Calculated properties

PBEsol gives Sn₃Te [P4/mmm] a basal-plane ρe-ph at 300 K of 19.07 μΩ cm, a phonon-limited resistivity along the c axis at 300 K of 15.23 μΩ cm, an electron-phonon interaction constant lambda of 0.677 and an electron mean free path at 300 K of 8.256 nm.

r²SCAN gives MgZrAg [P4/nmm] a basal-plane ρe-ph at 300 K of 9.188 μΩ cm, a phonon-limited resistivity along the c axis at 300 K of 13.47 μΩ cm, an electron-phonon interaction constant lambda of 0.209 and an electron mean free path at 300 K of 17.48 nm.